formula & space group & method & lattice constant a [angstrom] & unit cell dimension c [angstrom] \\
\hline
rhombohedral KIO3 & R3m & r²SCAN0 & 6.257 & 7.808 \\